Calculated properties

With DFT (r2SCAN), we obtain for KHI$_{2}$ (I4/mcm) a hole mass (harmonic mean over directions) of 0.792 m_e.
Calculations on IrRbTe$_{2}$ (P6$_{3}$/mmc) with DFT (r2SCAN) yield a hole mass (harmonic mean over directions) of 1.256 m_e.
With DFT (r2SCAN), we obtain for Al$_{5}$P$_{2}$As$_{2}$Sb (I$\bar{4}$m2) a hole mass (harmonic mean over directions) of 0.405 m_e.
With DFT (r2SCAN), we obtain for HgZn3STe3 (Amm2) a hole mass (harmonic mean over directions) of 0.172 m_e.
Calculations on NaAlTe2 (I-42d) with MVS yield a hole mass (harmonic mean over directions) of 0.597 m_e.
Calculations on Mg$_{6}$Se$_{4}$TeS (Cm) with vdW-DF2 yield a hole mass (harmonic mean over directions) of 0.577 m_e.
With AM05, we obtain for AuAg$_{3}$Cs$_{6}$I$_{2}$ (I4mm) a hole mass (harmonic mean over directions) of 0.244 m_e and an energy of mixing from Cs3Au2I and Cs3Ag2I in the P4/mmm structure of 1.658 meV/atom.
With DFT (r2SCAN), we obtain for Pb$_{2}$Cd$_{2}$SSe$_{3}$ (P3m1) a hole mass (harmonic mean over directions) of 0.730 m_e.
Calculations on HgCd$_{6}$Se$_{3}$Te$_{4}$ (R3m) with TASK yield a hole mass (harmonic mean over directions) of 0.268 m_e.
With mTASK, we obtain for TiAuIn (F-43m) a hole mass (harmonic mean over directions) of 0.857 m_e.
Calculations on YCdRbBr$_{3}$Cl$_{3}$ (P1) with optB88-vdW (remark: doubtful: it relaxed to a cell whose proportions differ from the given one's by over 8%) yield a hole mass (harmonic mean over directions) of 2.774 m_e and a highest zone-centre vibration of the computed cell of 261.5 cm⁻¹.
Calculations on CN$_{2}$OS$_{2}$ (P2$_{1}$2$_{1}$2$_{1}$) with MVS (remark: doubtful) yield a hole mass (harmonic mean over directions) of 5.737 m_e.
With MGGAC, we obtain for MnNiPdO6 (P312) a hole mass (harmonic mean over directions) of 3.019 m_e and a largest spin moment on one atom of 2.866 μB.
With DFT (LDA), we obtain for monoclinic Rb2KNa3F6 (C2, no. 5) (remark: doubtful) a hole mass (harmonic mean over directions) of 2.648 m_e.
With rVV10, we obtain for Ge2NiCl6 (P-3) a hole mass (harmonic mean over directions) of 1.707 m_e, a shear modulus (Hill average) of 9.35 GPa, a Young's modulus (Hill average) of 24.30 GPa, an elastic constant C11 of 57.29 GPa, an elastic constant C12 of 21.81 GPa and an elastic constant C13 of 8.71 GPa.
With DFT-PBEsol, we obtain for CdMgSeTe (I212121) a hole mass (harmonic mean over directions) of 0.306 m_e, a shear modulus (Hill average) of 13.69 GPa, a Young's modulus (Hill average) of 37.13 GPa, a Poisson's ratio (Hill average) of 0.357 and a longitudinal speed of sound in a polycrystal of 3.613 km/s.
Calculations on HgNa$_{2}$Te$_{2}$ (I4/mmm) with DFT (r2SCAN) (remark: doubtful) yield a hole mass (harmonic mean over directions) of 0.775 m_e.
Calculations on ordered In$_{0.5}$Ga$_{0.5}$S (C2/c) with TASK (remark: doubtful) yield a hole mass (harmonic mean over directions) of 0.548 m_e.
With DFT (r2SCAN), we obtain for LuLiSiCO$_{6}$ (R3) (remark: doubtful) a hole mass (harmonic mean over directions) of 3.403 m_e.
Calculations on PbSnSi$_{6}$ (P$\bar{4}$2m) with HLE17 yield a hole mass (harmonic mean over directions) of 0.128 m_e.
Calculations on ordered LaCl$_{1.5}$I$_{1.5}$ (P$\bar{6}$) with DFT (r2SCAN) yield a hole mass (harmonic mean over directions) of 0.871 m_e, a shear modulus (Hill average) of 15.39 GPa, a Young's modulus (Hill average) of 39.40 GPa, an elastic constant C11 of 42.52 GPa and an elastic constant C12 of 14.12 GPa.
With DFT (r2SCAN), we obtain for PbLi$_{2}$GeSe$_{4}$ (I$\bar{4}$2m) a hole mass (harmonic mean over directions) of 0.580 m_e.
With DFT-PBEsol, we obtain for LiSbSe$_{2}$ (R$\bar{3}$m) a hole mass (harmonic mean over directions) of 0.658 m_e, a shear modulus (Hill average) of 26.57 GPa, a Young's modulus (Hill average) of 66.21 GPa, an elastic constant C11 of 90.60 GPa and an elastic constant C12 of 27.05 GPa.
With DFT-PBEsol, we obtain for Cs2SrMnI2Br4 (I4/mmm) a hole mass (harmonic mean over directions) of 0.913 m_e, a highest zone-centre vibration of the computed cell of 166.1 cm⁻¹ and a largest spin moment on one atom of 4.438 μB.
With hybrid DFT (HSE06), we obtain for KTlSn2Br6 (R3) a hole mass (harmonic mean over directions) of 0.485 m_e, a shear modulus (Hill average) of 2.37 GPa, a Young's modulus (Hill average) of 6.06 GPa, a highest zone-centre vibration of the computed cell of 178.2 cm⁻¹, an energy of mixing from TlSnBr3 and KSnBr3 in the R3c structure of 0.228 meV/atom and a Poisson's ratio (Hill average) of 0.279.
With AM05, we obtain for SnCdPb$_{2}$Se$_{4}$ (R$\bar{3}$m) a hole mass (harmonic mean over directions) of 0.208 m_e.
With DFT (LDA), we obtain for LaInAl2N4 (I-4) a hole mass (harmonic mean over directions) of 1.093 m_e.
Calculations on Zn$_{3}$SbI$_{3}$ (Pm) with PBEsol+U yield a hole mass (harmonic mean over directions) of 0.239 m_e.
Measurements on Mg2GeO4 (spinel, Fd-3m) find a shear modulus of 110 GPa (single crystal, 298 K). With DFT-PBEsol, we obtain for Mg$_{2}$GeO$_{4}$ (P$\bar{3}$m1) a hole mass (harmonic mean over directions) of 5.628 m_e, a shear modulus (Hill average) of 63.75 GPa, a Young's modulus (Hill average) of 161.4 GPa, an elastic constant C11 of 173.6 GPa, an elastic constant C12 of 72.97 GPa and an elastic constant C13 of 61.92 GPa.
Calculations on TaNaK$_{2}$O$_{8}$ (I$\bar{4}$2m) with mTASK yield a hole mass (harmonic mean over directions) of 4.470 m_e.
Calculations on RbSr2O6I (R-3) with r2SCAN+D4 yield a hole mass (harmonic mean over directions) of 2.762 m_e.
With DFT (r2SCAN), we obtain for Ca$_{2}$MgS$_{3}$ (Immm) a hole mass (harmonic mean over directions) of 0.543 m_e, a shear modulus (Hill average) of 44.30 GPa, a Young's modulus (Hill average) of 108.6 GPa, a Poisson's ratio (Hill average) of 0.226 and a longitudinal speed of sound in a polycrystal of 6.932 km/s.